Computed values

crystal & space group & system & functional & remark & electron affinity [eV] \\
\hline
BiSeBr & - & freestanding sheet & HSE06 & doubtful & 4.87 \\
GeTe$_2$ & C2/c & (001) surface, 11.5 Å film & HSE12s & doubtful: this k-mesh is coarse for a metal & 4.73 \\